Within DFT-HSE06, HfMo2 (Fd-3m) is found to have a theoretical energy gap of 0.0 eV. In the lab, HfMo2 (Laves) shows a band gap of 0 eV (a metal, no gap).